Formula, Symmetry, Functional, Calculated band gap [eV], measured
hexagonal Co3 Ge2 Si1 Ta3, P6̄2m, revPBE, 0.00, -
zinc-blende AlP, F4̄3m, DFT (PBE), 1.63, "band gap 2.43 eV (zinc blende, 298 K)"